DFT results

compound, symmetry, theory, mean atomic volume [Å3/atom]
tetragonal CaMgLaAg, "P4mm, no. 99", BEEF-vdW, 29.5